DFT results

With r2SCAN meta-GGA, we obtain for Mn (manganese) (space group No. 229) (remark: not the ground state) a density of states within about 0.2 eV of the Fermi energy of 1.838 states/eV per atom, a ⟨v_F⟩ of 2.423 10⁵ m/s, a spin polarization near the Fermi level of 77.90 % and a highest spin moment of any atom of 1.200 Bohr magnetons. Measurements on Mn (γ) find an ordered moment of 2.4 μB (for Mn, antiferromagnetic). With MACE-MPA-0 (machine-learned potential), we obtain for GaB2N2P (space group No. 156) (at the lattice parameters of AlB2N2P) a bulk modulus K of 221 GPa. Calculations on GaYBN3 (space group P3m1) with PET-OMAD-S (machine-learned potential) yield a formation energy from the elements of -0.52 eV atom⁻¹. Calculations on BeZnO2 (space group No. 31) ((001) in-plane biaxial strain of -2%) with DFT (PBE) (remark: doubtful) yield a strain energy of 8.167 meV/atom. Calculations on Ti2SiGeN4O2 (space group No. 1) ((001) in-plane biaxial strain of +0.5%) with DFT (PBEsol) (remark: doubtful) yield a directionally averaged hole effective mass (harmonic mean) of 1.749 mₑ. Calculations on ZnMgFeH6 (space group No. 216) with DFT (PBE) yield a calculated lowest direct band-gap energy E_dir of 2.015 eV. Calculations on NbMnB2 (space group No. 38) with PET-OMat-S (machine-learned potential) yield a volume of 10.1 Å3/atom. Calculations on β-MoGe2 (space group I4/mmm) (+1% biaxial strain in the (001) plane, other dimensions held) with r2SCAN meta-GGA yield a density of states within about 0.2 eV of the Fermi energy of 0.150 states/eV per atom, a strain energy of 3.871 meV/atom and a direction-averaged in-plane stress σ_ip (positive for tension) of 4.191 GPa. With DFT (PBE), we obtain for In2AlN3 (space group C2/m) a directionally averaged hole effective mass (harmonic mean) of 0.465 mₑ. Calculations on ZrTiN2 (space group R-3m) (-2.4% biaxial strain in the (0001) plane) with DFT (PBE) yield a density of states within about 0.2 eV of the Fermi energy of 0.383 states/eV per atom, a strain energy of 18.08 meV/atom and a direction-averaged in-plane stress σ_ip (positive for tension) of -11.29 GPa. With r²SCAN+rVV10, we obtain for Ge2BiSbTe5 (space group No. 160) a calculated energy gap of 0.27 eV. With DFT (PBEsol), we obtain for a sheet of Sb2STe2 (+2.25% biaxial strain in its plane) a strain energy of 7.382 meV/atom and a mean in-plane stress (σ_xx + σ_yy)/2 (negative in compression) of 1.739 N/m.